Calculations on the (100) surface of MgCoP4O12 (space group C2/c) (ending in O (out of PO) over half a plane of Co, O, P (out of PO) and O, from the bulk band edges) with r2SCAN+U yield an EA of 4.4 eV.

With HSE06, we obtain for the (010) face of indium disilicate (space group C2/m) (terminated by In over 2 O, from the bulk band edges) an EA of 3.1 eV.

With r2SCAN+rVV10, we obtain for the (11-20) surface of Cd5Te4S (space group R3m) (ending in Cd5Te4S over Cd5Te4S, from the bulk band edges) an EA of 4.7 eV.

With r²SCAN, we obtain for the (001) face of BaAu2O4 (space group I41/a) (terminated by a half-occupied layer of O over 2 Au, from the bulk band edges) an EA of 4.8 eV.

With HSE06, we obtain for the (101) surface of SrMgAsF (space group P4/nmm) (ending in As over MgF, from the bulk band edges) an EA of 3.1 eV.

Calculations on the (100) surface of Ba2MgBiSb (space group Cmc21) (ending in Ba2MgBiSb over Ba2MgBiSb, from the bulk band edges) with r2SCAN+rVV10 yield an EA of 2.8 eV.

With HSE06, we obtain for the (10-10) surface of Ca3Al3SbSi2O14 (space group P321) (ending in O over Ca, from the bulk band edges) an EA of 2.9 eV.

Calculations on the (001) face of nickel metaphosphate (space group C2/c) (terminated by a half-occupied layer of O over a half-occupied layer of Ni, P, O, a half-occupied layer of O and O, from the bulk band edges) with r2SCAN+U yield an EA of 4.3 eV.

With HSE06, we obtain for the (010) surface of YAsP4 (space group P21/m) (ending in YAs over P, from the bulk band edges) an EA of 4.1 eV.

With HSE06, we obtain for the (110) surface of In2GeSe (space group I-42d) (ending in In over GeSe, from the bulk band edges) an EA of 4.7 eV.

Calculations on the (010) surface of BaNiF4 (space group Cmc21) (ending in F over F and Ba, from the bulk band edges) with HSE06 yield an EA of 2.1 eV.

With HSE06, we obtain for the (110) surface of BaZrF6 (space group Cmme) (ending in 2 F over F, from the bulk band edges) an EA of 1.5 eV.

Calculations on the (100) face of copper iodate (space group P21/m) (terminated by O over I and 4 O, from the bulk band edges) with r2SCAN+rVV10 yield an EA of 5.8 eV.

Calculations on the (001) face of ordered BeTe0.75Se0.25 (space group P-4m2) (terminated by a half-occupied layer of Be over Te, Be and Se, from the bulk band edges) with r²SCAN yield an EA of 2.9 eV.

With r2SCAN+rVV10, we obtain for the (100) face of cubic potassium antimonide (space group Fm-3m) (terminated by a half-occupied layer of K over KSb, from the bulk band edges) an EA of 0.6 eV. In the lab, K3Sb (cubic, Fm-3m) shows an electron affinity of 0.9 eV (p-type photocathode).

With r2SCAN+U, we obtain for the (100) surface of Ba2MnUO6 (space group Fm-3m) (ending in half a plane of Ba2O2 over MnUO4, from the bulk band edges) an EA of 1.7 eV.